Calculated properties

TiN (Fm-3m), Cd on N's site | PBEsol on r²SCAN geometries (remark: not checked against measurements) | solution energy of Cd relative to bulk Cd and N2: 10.06 eV
Mo3Si (Pm-3n), Ca on Si's site | r²SCAN (remark: not checked against measurements) | defect formation energy of dissolved Ca, chemical potentials fixed by bulk Ca and bulk Si: 5.32 eV
NbSi2 (P6222), substitutional magnesium on the silicon site | PBEsol on r²SCAN geometries (remark: not checked against measurements) | defect formation energy of dissolved Mg, chemical potentials fixed by bulk Mg and bulk Si: 1.64 eV
one Rh interstitial in carbon-doped oxide (SiCOH) with one in four bridges being CH2, charge q = -1, EF − E_VBM = Eg/2, mean of the per-cell minimum-energy sites | PBEsol on r²SCAN geometries (remark: not checked against measurements; the glass is a bond-switching model) | solution energy with bulk rhodium as the reference state: 4.02 eV | solution energy relative to an isolated Rh atom: -2.65 eV
AuAl2 (Fm-3m), substitutional hafnium on the aluminum site | RPBE on r²SCAN geometries (remark: not checked against measurements) | defect formation energy of dissolved Hf, chemical potentials fixed by bulk Hf and bulk Al: 0.68 eV
Ti2N (P42/mnm), B trapped at a vacancy of N, B next to 6 Ti, including the vacancy's formation, B taken from B2H6 with release of H2, removed N referred to the pure element | PBEsol on rescaled r²SCAN geometries (remark: not checked against measurements) | solution energy E_sol excluding zero-point energy: 3.46 eV | energy of dissolution (r2SCAN ZPVE included): 3.14 eV
IrSi (Pnma), Os on Ir's site | r²SCAN (remark: not checked against measurements) | defect formation energy of dissolved Os, chemical potentials fixed by bulk Os and bulk Ir: 0.95 eV
Ni3Si (Pm-3m), substitutional rhodium on the nickel site | RPBE on r²SCAN geometries (remark: not checked against measurements) | defect formation energy of dissolved Rh, chemical potentials fixed by bulk Rh and bulk Ni: 0.15 eV
ScAl (Pm-3m), substitutional germanium on the aluminum site, chemical potentials bounded by the elemental phases or spontaneous vacancy formation, competing compounds not considered | optB86b-vdW on r²SCAN geometries (remark: not checked against measurements) | Ge impurity formation energy in the Sc-rich limit, referenced to bulk Ge: -1.15 eV | Ge impurity formation energy in the Al-rich limit, referenced to bulk Ge: -0.20 eV
extra Ga atom in densified amorphous SiO2, charge q = +3, EF − E_VBM = Eg/2, mean of the per-cell minimum-energy sites | r²SCAN+rVV10 on r²SCAN geometries (remark: not checked against measurements; the glass is a bond-switching model) | solution energy with bulk gallium as the reference state: 5.37 eV | solution energy relative to an isolated Ga atom: 2.34 eV
NbAl3 (I4/mmm), substitutional osmium on the aluminum site, most stable of the symmetry-inequivalent sites, chemical-potential limits from the pure elements or the onset of spontaneous vacancies, other compounds neglected | optB86b-vdW on r²SCAN geometries (remark: not checked against measurements) | Os impurity formation energy in the Nb-rich limit, referenced to bulk Os: 1.01 eV | Os impurity formation energy in the Al-rich limit, referenced to bulk Os: 1.57 eV
MoP (P-6m2), Fe on Mo's site, rich limits set by the pure elements or spontaneous vacancies, ignoring other compounds | PBEsol on r²SCAN geometries (remark: not checked against measurements) | Fe impurity formation energy in the Mo-rich limit, referenced to bulk Fe: 1.17 eV | Fe impurity formation energy in the P-rich limit, referenced to bulk Fe: -0.36 eV